DFT results

| compound | system | theory | remark | photon energy at which the O K-edge absorption cross section first reaches 0.25 Mb [eV] | centroid energy of the O K-edge absorption spectrum between 528 and 548 eV [eV] | 1st peak energy in O K-XANES (of 2 peaks) [eV] | O K-edge NEXAFS peak energy (2nd peak out of 2) [eV] |
|---|---|---|---|---|---|---|---|
| amorphous InGaZnO4 | O atom (of a hydroxyl; neighbours Zn at 2.05 Å (which has 4 O), Zn at 2.09 Å (5 O), In at 2.28 Å (6 O); H at 0.971 Å; 0.97 Å from the defect) at interstitial H (charge +1; as a hydroxyl; nearest metals Zn at 2.3 Å, Zn at 2.3 Å, Zn at 2.5 Å, In at 2.6 Å and Ga at 2.9 Å), 1 eV broadening, energy scale calibrated to ZnO's measured peak | LAK with a full core hole on r²SCAN geometries | such values missed their lab check; a learned potential made the glass | 533.71 | 539.04 | 536.1 | 543.8 |